## trigonal HfWS2Te2 (space group P3m1, no. 156)
DFT (LDA) results
cell volume per atom: 22 Å³ per atom

## W3RuN4 (space group P-3m1)
hybrid DFT (HSE06) results
cell volume per atom: 10 Å³ per atom